{"compound": "tetragonal BiSnIn", "space_group": "No. 107", "method": "mBEEF", "mean density of states in a window of roughly ±0.2 eV centred on EF [states/eV per atom]": 0.518, "average electron speed at the Fermi level [10⁵ m/s]": 10.65}
{"compound": "monoclinic Sb7O5F11", "space_group": "No. 5", "method": "G0W0+BSE", "Eb (lowest direct exciton) [eV]": 0.744, "optical gap (lowest bright exciton) [eV]": 5.149, "index of refraction n at a wavelength of 589 nm accounting for electron-hole attraction": 2.028}